extra Bi atom in porous OSG (SiCOH) with CH3:Si = 2:3, charge +2, Fermi level at mid-gap, mean over cells' lowest sites by DFT (r2SCAN) (remark: not checked against measurements; the glass is a bond-switching model) -> dissolution energy relative to bulk Bi 5.41 eV, solution energy relative to a free Bi atom 3.13 eV
amorphous SiBCN with 8% H (modelled as Si28B24N54C8H10), one NO molecule, at one cell's lowest site, centred 2.65 Å from the nearest atom of the undisturbed glass, closest contact O to H 2.35 Å by rev-vdW-DF2 on r2SCAN+rVV10 geometries (remark: not checked against measurements; the glass is a bond-switching model; the search can miss sites where the gas takes an electron or reacts; for the intact gas, which may also react with the glass) -> insertion energy (from the gas phase, negative when bound) -0.43 eV
titanium disilicide [Cmcm, #63], nitrogen trapped by the silicon vacancy, the lowest of the inequivalent Si sites, N next to 3 Si and 2 Ti, including the vacancy's formation, N taken from NH3 with release of H2, removed Si referred to the pure element by DFT (r2SCAN) (remark: not checked against measurements) -> solution energy without ZPE correction 2.22 eV, dissolution energy including zero-point vibrational energy 1.81 eV
Zr [P63/mmc], interstitial C, most stable site, C next to 6 Zr, C taken from diamond by DFT (r2SCAN) (remark: this method missed its lab check on heats of solution) -> solution energy without ZPE correction -1.98 eV
single interstitial Ir atom in a-La2Si2O7, charge -1, Fermi level at mid-gap, mean over cells' lowest sites by HSE06 on r2SCAN geometries (remark: not checked against measurements; a learned potential made the glass) -> solution energy relative to a free Ir atom -2.34 eV
molybdenum monophosphide [P-6m2, #187], palladium substitutional on phosphorus by DFT (r2SCAN) (remark: not checked against measurements) -> Pd impurity formation energy, referenced to bulk Pd and bulk P 3.28 eV
ZrC [Fm-3m], F trapped at a vacancy of C, F next to 6 Zr, including the vacancy's formation, F taken from F2 gas, removed C referred to the pure element by r2SCAN+rVV10 on rescaled r2SCAN geometries (remark: not checked against measurements) -> solution energy without ZPE correction -4.06 eV, ZPE-corrected solution energy (ZPE from r2SCAN) -4.05 eV
single interstitial Zn atom in a-Ru50Zr50, relaxed from the largest voids, mean over sites by DFT (r2SCAN) (remark: not checked against measurements; a learned potential made the glass) -> dissolution energy relative to bulk Zn -0.10 eV, saddle-point energy of the lowest-barrier hop relative to bulk Zn 0.72 eV
HfB2 [P6/mmm], N trapped at a vacancy of B, N next to 2 B, including the vacancy's formation, N taken from N2 gas, removed B referred to the pure element by PBEsol on rescaled r2SCAN geometries (remark: not checked against measurements) -> solution energy without ZPE correction 3.42 eV, ZPE-corrected solution energy (ZPE from r2SCAN) 3.41 eV
Nb4N3 [I4/mmm], Mn on N's site, the lowest of the inequivalent sites by optB86b-vdW on r2SCAN geometries (remark: not checked against measurements) -> heat of solution of manganese (references: bulk Mn, N2) 6.15 eV
ZrSi2 [Cmcm], Rh on Si's site, the lowest of the inequivalent sites, rich limits set by the pure elements or spontaneous vacancies, ignoring other compounds by optB86b-vdW on r2SCAN geometries (remark: not checked against measurements) -> Rh impurity formation energy in the Zr-rich limit, referenced to bulk Rh -1.36 eV, Rh impurity formation energy in the Si-rich limit, referenced to bulk Rh -0.35 eV
an extra La atom in amorphous SiO2 of ordinary density, built by bond switching, charge 0, mean over cells' lowest sites by DD-PBE0 on r2SCAN geometries (remark: not checked against measurements; the glass is a bond-switching model) -> solution energy relative to a free La atom -3.05 eV
N2TaTi [I41/amd, #141], gold substitutional on tantalum, an ordered alloy by DFT (r2SCAN) (remark: not checked against measurements) -> Au impurity formation energy, referenced to bulk Au and bulk Ta 5.56 eV
niobium disilicide [P6222, #180], tin interstitial by PBEsol on r2SCAN geometries (remark: not checked against measurements; it pushes an atom of Si off its site) -> dissolution energy of Sn, referenced to bulk Sn 4.50 eV
molybdenum mononitride [Pnma, #62], carbon trapped by the nitrogen vacancy, C next to 6 Mo, including the vacancy's formation, C taken from CH4 with release of H2, removed N referred to the pure element by RPBE on rescaled r2SCAN geometries (remark: not checked against measurements; the defect's cell may have distorted, which slightly raises its energy) -> solution energy without ZPE correction 1.91 eV, ZPE-corrected solution energy (ZPE from r2SCAN) 1.37 eV
an extra Co atom in amorphous TiSi2O6, charge 0, mean over cells' lowest sites by PBEsol on r2SCAN geometries (remark: not checked against measurements; a learned potential made the glass; charge or spin leaves the guest in some cells; this method may prefer other sites) -> dissolution energy relative to bulk Co 2.38 eV, solution energy relative to a free Co atom -3.44 eV
N6Ta5 [P63/mcm, #193], silver interstitial by RPBE on r2SCAN geometries (remark: not checked against measurements) -> dissolution energy of Ag, referenced to bulk Ag 4.75 eV
N5Ta4 [I4/m, #87], oxygen interstitial, most stable site, O next to 3 Ta and 4 N, O taken from H2O with release of H2 by r2SCAN+rVV10 on rescaled r2SCAN geometries (remark: not checked against measurements) -> solution energy without ZPE correction 2.97 eV, ZPE-corrected solution energy (ZPE from r2SCAN) 2.78 eV
hafnium mononitride [Fm-3m, #225], helium interstitial, most stable site, He next to 4 N and 4 Hf, He taken from He gas by DFT (r2SCAN) (remark: not checked against measurements) -> solution energy without ZPE correction 4.35 eV, dissolution energy including zero-point vibrational energy 4.49 eV
vanadium mononitride [P-6m2, #187], one F atom captured by the V monovacancy, F next to 2 V and 4 N, including the vacancy's formation, F taken from HF with release of H2, removed V referred to the pure element by RPBE on rescaled r2SCAN geometries (remark: not checked against measurements) -> solution energy without ZPE correction 6.86 eV, ZPE-corrected solution energy (ZPE from r2SCAN) 6.85 eV
Ni2Al3 [P-3m1], Co on Al's site, the lowest of the inequivalent sites, rich limits set by the pure elements or spontaneous vacancies, ignoring other compounds by optB86b-vdW on r2SCAN geometries (remark: not checked against measurements) -> Co impurity formation energy in the Ni-rich limit, referenced to bulk Co 1.07 eV, Co impurity formation energy in the Al-rich limit, referenced to bulk Co 2.10 eV
an extra Sc atom in organosilicate glass (SiCOH) with one methyl group to three Si, charge +1, Fermi level at mid-gap, mean over cells' lowest sites by DD-PBE0 on r2SCAN geometries (remark: not checked against measurements; the glass is a bond-switching model) -> solution energy relative to a free Sc atom -4.12 eV
tungsten monocarbide [P-6m2, #187], iron substitutional on tungsten, rich limits set by the pure elements or spontaneous vacancies, ignoring other compounds by DFT (r2SCAN) (remark: not checked against measurements) -> Fe impurity formation energy in the W-rich limit, referenced to bulk Fe 2.53 eV, Fe impurity formation energy in the C-rich limit, referenced to bulk Fe 2.07 eV
cobalt disilicide [Fm-3m, #225], vanadium interstitial by RPBE on r2SCAN geometries (remark: not checked against measurements) -> dissolution energy of V, referenced to bulk V -0.81 eV
amorphous phase of La2Si2O7, one H2O molecule, at one cell's lowest site, centred 1.25 Å from the nearest atom of the undisturbed glass, closest contact H to O 1.49 Å by rev-vdW-DF2 on r2SCAN+rVV10 geometries (remark: not checked against measurements; a learned potential made the glass; bonds of the glass change; for the intact gas, which may also react with the glass; counted from a lower form of the glass) -> insertion energy (from the gas phase, negative when bound) -1.37 eV
single interstitial Au atom in a-HfO2, charge 0, mean over cells' lowest sites by PBEsol on r2SCAN geometries (remark: not checked against measurements; a learned potential made the glass; this method may prefer other sites) -> dissolution energy relative to bulk Au 2.69 eV, solution energy relative to a free Au atom -1.04 eV
rhodium monosilicide [Pnma, #62], hafnium substitutional on rhodium by RPBE on r2SCAN geometries (remark: not checked against measurements; may not be converged with the cell's size) -> Hf impurity formation energy, referenced to bulk Hf and bulk Rh 1.46 eV
iridium dioxide [P42/mnm, #136], molybdenum substitutional on iridium by optB86b-vdW on r2SCAN geometries (remark: not checked against measurements) -> Mo impurity formation energy, referenced to bulk Mo and bulk Ir -3.14 eV
tantalum disilicide [P6222, #180], hydrogen trapped by the silicon vacancy, H next to 2 Ta and 2 Si, including the vacancy's formation, H taken from H2 gas, removed Si referred to the pure element by DFT (r2SCAN) (remark: not checked against measurements) -> solution energy without ZPE correction 1.98 eV, dissolution energy including zero-point vibrational energy 2.02 eV
Mo3Al [Pm-3n], In on Al's site by PBEsol on r2SCAN geometries (remark: not checked against measurements) -> In impurity formation energy, referenced to bulk In and bulk Al 1.60 eV
HfC [Fm-3m], Os on Hf's site, rich limits set by the pure elements or spontaneous vacancies, ignoring other compounds by PBEsol on r2SCAN geometries (remark: not checked against measurements) -> Os impurity formation energy in the Hf-rich limit, referenced to bulk Os 3.46 eV, Os impurity formation energy in the C-rich limit, referenced to bulk Os 2.24 eV
tantalum monocarbide [Fm-3m, #225], rhenium substitutional on tantalum by DFT (r2SCAN) (remark: not checked against measurements) -> Re impurity formation energy, referenced to bulk Re and bulk Ta 2.94 eV